Computed values

compound, space group, method, result
cubic Cs₂KYCl₆, "Fm3̄m, no. 225", LDA, inverse absorption coefficient α⁻¹ at 30.4 nm from time-dependent density functional theory 93.1 nm; inverse absorption coefficient α⁻¹ at 58.4 nm from time-dependent density functional theory 14.5 nm; TDDFT reflectance at 30.4 nm 0.44 %; TDDFT reflectance at 58.4 nm 4.3 %; optical penetration depth at 30.4 nm divided by that at 58.4 nm 6.4
cubic lithium sulfide, -, LDA, inverse absorption coefficient α⁻¹ at 30.4 nm from time-dependent density functional theory 664.5 nm; inverse absorption coefficient α⁻¹ at 58.4 nm from time-dependent density functional theory 29.5 nm; TDDFT reflectance at 30.4 nm 0.08 %; TDDFT reflectance at 58.4 nm 5.1 %; optical penetration depth at 30.4 nm divided by that at 58.4 nm 22.5
W4Cr, I4/m, LDA, inverse absorption coefficient α⁻¹ at 30.4 nm from time-dependent density functional theory 13.9 nm; inverse absorption coefficient α⁻¹ at 58.4 nm from time-dependent density functional theory 5.5 nm; TDDFT reflectance at 30.4 nm 0.85 %; TDDFT reflectance at 58.4 nm 43.9 %
orthorhombic ThMoB₄, "Cmmm, no. 65", LDA, inverse absorption coefficient α⁻¹ at 30.4 nm from time-dependent density functional theory 20.3 nm; inverse absorption coefficient α⁻¹ at 58.4 nm from time-dependent density functional theory 8.5 nm; TDDFT reflectance at 30.4 nm 1.36 %; TDDFT reflectance at 58.4 nm 15.2 %
orthorhombic CeCr₂B₆, "Immm, no. 71", r2SCAN, inverse absorption coefficient α⁻¹ at 30.4 nm from time-dependent density functional theory 35.0 nm; inverse absorption coefficient α⁻¹ at 58.4 nm from time-dependent density functional theory 7.7 nm; TDDFT reflectance at 30.4 nm 1.31 %; TDDFT reflectance at 58.4 nm 20.5 %
tetragonal RuOsIrBe, "P4mm, no. 99", r2SCAN, inverse absorption coefficient α⁻¹ at 30.4 nm from time-dependent density functional theory 18.0 nm; inverse absorption coefficient α⁻¹ at 58.4 nm from time-dependent density functional theory 4.4 nm; TDDFT reflectance at 30.4 nm 1.47 %; TDDFT reflectance at 58.4 nm 31.6 %
rhombohedral MgS₂, "R3̄m, no. 166", LDA, inverse absorption coefficient α⁻¹ at 30.4 nm from time-dependent density functional theory 376.2 nm; inverse absorption coefficient α⁻¹ at 58.4 nm from time-dependent density functional theory 24.7 nm; TDDFT reflectance at 30.4 nm 0.16 %; TDDFT reflectance at 58.4 nm 6.7 %; optical penetration depth at 30.4 nm divided by that at 58.4 nm 15.2
MgHSCl, Pmn21, LDA, inverse absorption coefficient α⁻¹ at 30.4 nm from time-dependent density functional theory 367.1 nm; inverse absorption coefficient α⁻¹ at 58.4 nm from time-dependent density functional theory 17.0 nm; TDDFT reflectance at 30.4 nm 0.20 %; TDDFT reflectance at 58.4 nm 8.2 %; optical penetration depth at 30.4 nm divided by that at 58.4 nm 21.5